formula & system & functional & remark & shortest bond from adsorbate P to surface Ni [Å] \\
\hline
PH3 adsorption complex on clean Ni(100) & molecularly adsorbed at 1.04 per nm² & RPBE & at best metastable, as a reacted form is lower in r2SCAN+rVV10 & 2.15 \\